{"formula": "a-SiO₂ surface, F surface density 4.1 nm⁻²", "case": "ligand transfer F* + GeCl4 → Cl* + GeFCl3, which hands Cl to a top Si atom (originally bonded to 3 O and 1 F), in-plane supercell area: 1.45 nm2", "xc": "ωB97M-V//r²SCAN+rVV10 with a CCSD(T) cluster correction", "remark": "r2SCAN+rVV10 missed its lab check on barriers; one patch of a glass that a learned potential made; the surface is metastable, as it has a lower form", "activation energy from the adsorbed state [eV]": 2.35, "E_TS − E_separated reactants [eV]": 1.78, "activation energy of the reverse reaction, measured from the adsorbed products [eV]": 1.25, "overall barrier height with desorption, max(E_j − E_i) for state j after state i [eV]": 2.35}
{"formula": "H-Ge(110) surface with each top Ge atom singly terminated", "case": "etch step (*Ge)(*GeH)2Ge(NH2) + HF(g) → (*Ge)(*GeH)GeF(NH2) + *GeH2 (HF breaking the Ge-Ge chain bond), lateral cell size: 1.36 nm²", "xc": "HSE06-D3(BJ)//r²SCAN+rVV10", "remark": "r2SCAN+rVV10 missed its lab check on barriers", "activation energy from the adsorbed state [eV]": 2.53, "energy of the transition state with respect to the infinitely separated reactants [eV]": 1.93, "reverse activation barrier [eV]": 1.04}